* (101̄1) grain boundary in Ru with interstitial S at site 1: r2SCAN grain-boundary free volume 1.07 Å, resistance-area product 0.702 fΩ m²